Simulation summary

Compound	Case	Theory	Remark	Result
amorphous InGaZn₄O₇ with an amorphous Al₂O₃ overlayer	O atom (bonded to 1 H at 0.97 Å and 2 Al at 1.87 to 1.88 Å; bonded to the added H; 2.7 Å into the amorphous Al2O3 from the interface) at an O vacancy with added 2 H (charge +4; 1.6 Å into the amorphous Al2O3 from the interface) in a stack	PBEsol ΔSCF on HSE06 geometries	atoms' shifts narrowly missed their lab check; one small model of the interface; includes a wider rearrangement of the stack; atoms move off their sites; the passivant doesn't stay bonded at the defect; includes this model's interface dipole	ΔBE(O 1s) vs. the interior mean of defect-free amorphous InGaZn₄O₇ 2.78 eV; O 1s binding energy shift due to initial-state effects, relative to the line averaged over the interior of the amorphous InGaZn₄O₇ before the defect is introduced 1.04 eV; final-state contribution to the O 1s core-level shift relative to the mean line inside defect-free amorphous InGaZn₄O₇ 1.74 eV
polar orthorhombic (Pca21) Hf0.5Zr0.5O2 with Ce on 12.5% of the cation sites	(001) film at +2% biaxial strain, one quasi-random Hf14Zr14Ce4O64 cell	r2SCAN+rVV10	not checked against measurements	unit-cell edge length a 5.394 Å; lattice constant b 5.195 Å; lattice parameter c 5.061 Å